MACE-MPA-0 (machine-learned potential) gives EuGe2-type calcium disilicide(112̄0) (P3̄m1) (3.9 Å thick film) a surface energy of 0.8 J/m2.

DFT-r2SCAN predicts that Cu1 Ni1(112̄0) (P6̄m2) (4.9 Å thick film) (remark: doubtful: it includes the strain energy of another functional's geometry) has a surface energy of 2.2 J/m2.